First-principles data

RPBE on r2SCAN geometries predicts that gallium diffusion via vacancies in cubic RuAl (space group Pm3̄m, cubic) (on Ru's site, paired with a vacancy of Ru) (remark: not checked against measurements) has a solute–vacancy binding enthalpy at 0 K (positive when the pair is bound) of 0.27 eV.
optB86b-vdW on r2SCAN geometries predicts that rhodium diffusion via vacancies in hexagonal MoP (space group P6̄m2, hexagonal) (on Mo's site, paired with a vacancy of Mo) (remark: not checked against measurements) has a solute–vacancy binding enthalpy at 0 K (positive when the pair is bound) of 0.23 eV.